Simulation summary

When CH3CHCH on the (10-15) surface of ruthenium is calculated with rev-vdW-DF2 (remark: this method missed its lab check), the formation energy (against CH4(g) and H2(g)) is 1.65 eV.
When fluorine substituting for oxygen in amorphous indium gallium zinc oxide (In:Ga:Zn = 1:4:1) (O site with O–Ga bonds of 1.83, 1.92 and 2.15 Å before defect formation, εF at the CBM, μ = ½E(F2) and ½E(O2)) is calculated with DD-PBE0 (remark: a learned potential made the glass; not checked against measurements; one site in one model), the formation energy (charge +1) is 0.34 eV and the formation energy (charge -1) is 0.21 eV.
When the Ta(HCl)(NH)Cl2 adsorbate on an ε-TaN(10-11) slab with N termination is calculated with r2SCAN+rVV10//rev-vdW-DF2 (remark: the same calculation in rev-vdW-DF2 missed its lab check; some starts fell apart, so it may be short-lived), the formation energy (against Ta(s), HCl(g), NH3(g) and H2(g)) is -6.40 eV.
When CCCHCCF adsorbate on the aluminum-terminated (001) face of θ-CuAl2 is calculated with rev-vdW-DF2 (remark: this method missed its lab check), the formation energy (against CH4(g), HF(g) and H2(g)) is 7.76 eV.
When N_O in amorphous In-Ga oxide (In:Ga = 1:5) (O site with O–Ga bonds of 1.84, 1.90 and 1.98 Å before defect formation, εF at the CBM, μ = ½E(N2) and ½E(O2)) is calculated with HSE06 (remark: a learned potential made the glass; not checked against measurements, and a related check on crystals missed; one site in one model), the formation energy (charge +1) is 5.46 eV.
When AlH3Cl adsorbed on the Al/Co-terminated CoAl(110) surface is calculated with r2SCAN+rVV10//rev-vdW-DF2 (remark: the same calculation in rev-vdW-DF2 missed its lab check; the slab's lower magnetic state isn't used), the formation energy (against Al(s), HCl(g) and H2(g)) is -4.01 eV.
When CHCHCHCC(ads) on Al3Ta(110) with Al termination is calculated with r2SCAN+rVV10//rev-vdW-DF2 (remark: the same calculation in rev-vdW-DF2 missed its lab check), the formation energy (against CH4(g) and H2(g)) is 7.25 eV.
We ran HSE06 on interstitial oxygen in amorphous indium gallium zinc oxide (In:Ga:Zn = 3:2:1) (at a site where it rests at charge 0 as a peroxide ion, with O bonded to In at 2.35 Å, In at 2.38 Å, In at 2.44 Å, and O bonded to In at 2.13 Å, In at 2.17 Å, In at 2.43 Å, Fermi level at the conduction band minimum, against ½O2) (remark: a learned potential made the glass; not checked against measurements, and a related check on crystals missed; one site in one model) and found that its formation energy (charge 0) is 1.20 eV and its formation energy (charge -2) is -0.88 eV.
We ran HSE06 (relaxed in HSE06) on interstitial F in amorphous Ga-Zn oxide (Ga:Zn = 1:1) (at a site where it rests at charge -1 as a fluoride ion, with F bonded to Zn at 1.95 Å, Zn at 1.97 Å, Zn at 2.43 Å, Fermi level at the conduction band minimum, against ½F2) (remark: a learned potential made the glass; not checked against measurements; one site in one model) and found that its formation energy (charge -1) is -3.75 eV.
When interstitial O in amorphous In-Ga-Zn oxide (In:Ga:Zn = 2:3:1) (at a site where it rests at charge 0 as a peroxide ion, with O bonded to Ga at 1.93 Å, Ga at 1.96 Å, and O bonded to Ga at 2.00 Å, Ga at 2.07 Å, Fermi level at the conduction band minimum, against ½O2) is calculated with HSE06 (relaxed in HSE06) (remark: a learned potential made the glass; not checked against measurements, and a related check on crystals missed; one site in one model), the formation energy (charge 0) is 1.01 eV.
We ran optB88-vdW//rev-vdW-DF2 on SiH3 on the (110) surface of molybdenum (remark: the same calculation in rev-vdW-DF2 missed its lab check) and found that its formation energy (against SiH4(g) and H2(g)) is -1.95 eV.
We ran r2SCAN+rVV10//rev-vdW-DF2 on CH3C(O)CHC(CH2)O adsorbed on the Ni/Si-terminated NiSi(111) surface (remark: the same calculation in rev-vdW-DF2 missed its lab check) and found that its formation energy (against CH4(g), H2O(g) and H2(g)) is 3.82 eV.